{"formula": "K2Fe2Cl7", "sg": "C2/m", "xc": "DFT-HSE06", "maximum absolute site-projected moment within Fe spheres [μB]": 3.74, "maximum absolute site-projected moment within Cl spheres [μB]": 0.15}
{"formula": "AuBa₄Se₃", "sg": "Pm-3m", "xc": "DFT-HSE06", "maximum absolute site-projected moment within Au spheres [μB]": 0.12}
{"formula": "NaMoSiO5", "sg": "C2/c", "xc": "DFT-HSE06", "maximum absolute site-projected moment within Mo spheres [μB]": 0.53}
{"formula": "U₃K₄O₁₀", "sg": "Cmmm", "xc": "DFT-HSE06", "maximum absolute site-projected moment within U spheres [μB]": 0.90}
{"formula": "AlCuAc₂O₆", "sg": "P4/mmm", "xc": "DFT-HSE06", "maximum absolute site-projected moment within Cu spheres [μB]": 1.01, "maximum absolute site-projected moment within O spheres [μB]": 0.11}
{"formula": "IrNaIO₆", "sg": "P312", "xc": "DFT-HSE06", "maximum absolute site-projected moment within Ir spheres [μB]": 0.47, "maximum absolute site-projected moment within O spheres [μB]": 0.13}
{"formula": "MnTlLiBr₄", "sg": "I-4", "xc": "DFT-HSE06", "maximum absolute site-projected moment within Mn spheres [μB]": 4.47}
{"formula": "Mn₂P₄O₁₃", "sg": "C222₁", "xc": "DFT-HSE06", "maximum absolute site-projected moment within Mn spheres [μB]": 3.30}
{"formula": "CrAl₇Bi₄O₁₈", "sg": "P2", "xc": "DFT-HSE06", "maximum absolute site-projected moment within Cr spheres [μB]": 2.43}
{"formula": "Na3UI2Cl6", "sg": "C2/m", "xc": "DFT-HSE06", "maximum absolute site-projected moment within U spheres [μB]": 1.08}
{"formula": "InYbBa₂Se₅", "sg": "Cmc2₁", "xc": "DFT-HSE06", "maximum absolute site-projected moment within Yb spheres [μB]": 0.96}
{"formula": "GaNiNaF₆", "sg": "P4₂nm", "xc": "DFT-HSE06", "maximum absolute site-projected moment within Ni spheres [μB]": 1.77}
{"formula": "TiFeSbO₆", "sg": "P4₂nm", "xc": "DFT-HSE06", "maximum absolute site-projected moment within Fe spheres [μB]": 4.08}
{"formula": "VFeMg₃₀O₃₂", "sg": "P4/mmm", "xc": "DFT-HSE06", "maximum absolute site-projected moment within Fe spheres [μB]": 3.45, "maximum absolute site-projected moment within V spheres [μB]": 2.23}
{"formula": "CuSc₂P₄O₁₄", "sg": "P2₁/c", "xc": "DFT-HSE06", "maximum absolute site-projected moment within Cu spheres [μB]": 0.77}
{"formula": "Tl2PbV3F12", "sg": "C2/m", "xc": "DFT-HSE06", "maximum absolute site-projected moment within V spheres [μB]": 1.89}
{"formula": "Ru₃CuO₁₂", "sg": "R3c", "xc": "DFT-HSE06", "maximum absolute site-projected moment within Cu spheres [μB]": 0.54, "maximum absolute site-projected moment within Ru spheres [μB]": 0.22, "maximum absolute site-projected moment within O spheres [μB]": 0.11}
{"formula": "Cu(SO2)2(PF6)2", "sg": "Fdd2", "xc": "DFT-HSE06", "maximum absolute site-projected moment within Cu spheres [μB]": 0.83}
{"formula": "CuLuFrS₃", "sg": "Cmcm", "xc": "DFT-HSE06", "maximum absolute site-projected moment within Cu spheres [μB]": 0.46, "maximum absolute site-projected moment within S spheres [μB]": 0.14}
{"formula": "Cr₂MnF₈", "sg": "I-42m", "xc": "DFT-HSE06", "maximum absolute site-projected moment within Mn spheres [μB]": 4.24, "maximum absolute site-projected moment within Cr spheres [μB]": 2.42}
{"formula": "Ag2MgZr2F14", "sg": "C2/m", "xc": "DFT-HSE06", "maximum absolute site-projected moment within Ag spheres [μB]": 0.61}
{"formula": "Ta₃Te₄S₂", "sg": "P3m1", "xc": "DFT-HSE06", "maximum absolute site-projected moment within Ta spheres [μB]": 0.41}
{"formula": "CrAg₂O₂", "sg": "P-3m1", "xc": "DFT-HSE06", "maximum absolute site-projected moment within Cr spheres [μB]": 2.43}
{"formula": "TiFe₂Ca₃O₈", "sg": "P2₁", "xc": "DFT-HSE06", "maximum absolute site-projected moment within Fe spheres [μB]": 4.00, "maximum absolute site-projected moment within O spheres [μB]": 0.18}